DFT results

compound & space group & functional & CBM effective mass [mₑ] \\
\hline
CdKO2Rb & I4mm & WC & 0.63 \\
Mo2S4Te2W & Cm & rev-vdW-DF2 & 0.58 \\
Cs4Pb2Cl4IBr3 & Amm2 & DFT-PBEsol & 0.31 \\
Ge4Ni4Ti3Zr & P-43m & DFT-PBEsol & 0.83 \\